First-principles data

TiMnRhCo intermetallic (F-43m, #216) by MACE-MPA-0 (machine-learned potential) (remark: without LO-TO splitting) => highest optical phonon frequency at Γ 237 cm^-1
ScPd6Ga2 (C2/m) by DFT-PBEsol => average DOS within approximately ±0.2 eV of the Fermi level 0.424 states/eV per atom, Voigt–Reuss–Hill shear modulus 30.96 GPa, modulus of elasticity (Hill average) 87.41 GPa, Hill-averaged Poisson ratio 0.412, speed of sound (longitudinal, polycrystalline) 4.516 km/s, transverse sound velocity vt of the polycrystalline aggregate 1.748 km/s
Cu7GaSi2 (copper gallium silicide) (I4/mmm, #139) by BEEF-vdW (remark: doubtful: it includes the strain energy of another functional's geometry) => formation energy 0.03 eV per atom
Pb4S3Se (P21/m, #11), (010) face, 10.5 Å slab by BLYP (remark: doubtful: it includes the strain energy of another functional's geometry) => surface energy 0.28 J m-2
Sn4SiCGe4 (P1) by PET-MAD-S 1.6 (machine-learned potential) => formation energy 0.21 eV per atom
La5Sn3Cl (lanthanum tin chloride) (P63/mcm, #193) by HISS (remark: doubtful: the average over energy may be far from the value at the Fermi level itself, and can even change the other way) => average DOS within approximately ±0.4 eV of the Fermi level 0.607 states/eV per atom
Y3ScIn4, (110) film, about 10 Å thick, with Al for the outermost In by DFT (r2SCAN) => work function φ 3.45 eV
Sc3Zn4Sn2 intermetallic (P-62m, #189) by DFT (r2SCAN) => average volume per atom 19.0 Å^3/atom